Cu$_5$Ni$_6$Ta in P2/m, neutral copper antisite on the nickel site (next to 7 Cu, 4 Ni and 1 Ta), 24-atom supercell, elemental reference states; r²SCAN; E$_f$ 0.11 eV
Ba$_3$SSe$_2$ in C2/c; HSE; cell parameter a 8.037 angstrom; unit-cell edge length b 13.92 angstrom; unit cell dimension c 8.032 angstrom
Ca$_4$O$_6$Ru in R$\bar{3}$c; HSE; maximum spin magnetic moment on a single atom 1.561 μ_B
CTa$_2$ in P$\bar{3}$1m; SG4 (remark: doubtful: it includes the strain energy of another functional's geometry); heat of formation -0.62 eV atom⁻¹ [lab value: CTa2 (P-3m1): formation enthalpy -51 kcal/mol (298 K)]